Simulation summary

Formula; Space group; Case; Method; Result
CSi5; P-3m1; -; GGA-PBEsol; V/N 17.7 Å³ per atom
trigonal CoAuCuBi3; P-3m1; under biaxial strain of -2.4% in the (11-20) plane; PBEsol+DMFT; "maximum long-time d-shell magnetic moment in the paramagnetic phase 0.335 μ_B; largest instantaneous d-electron local moment 1.412 μ_B; quasiparticle mass enhancement factor m*/mb 1.353"